{"compound": "PbSiGe2", "space_group": "R3m, rhombohedral", "system": "neutral germanium vacancy (VGe) (next to 3 Pb and 1 Si), 28-atom supercell, elemental reference states", "method": "MS2", "remark": "doubtful: it includes the strain energy of another functional's geometry", "formation enthalpy [eV]": 0.12}
{"compound": "MgMn4O8", "space_group": "R-3m, rhombohedral", "system": "neutral magnesium-on-manganese antisite defect (MgMn) (site 2 of 2), periodic cell with 26 atoms", "method": "DFT (PBEsol)", "mean outward relaxation of the nearest neighbours around the defect [angstrom]": 0.060, "maximum change in position of a host atom [angstrom]": 0.069}
{"compound": "tin selenide", "system": "2D slab", "method": "DFT (PBEsol)", "ionization potential [eV]": 4.18}
{"compound": "(010)-oriented In4GaAlN6 surface", "space_group": "Cm, monoclinic", "system": "15.3 Å thick film", "method": "DFT (PBEsol)", "calculated band gap [eV]": 0.68}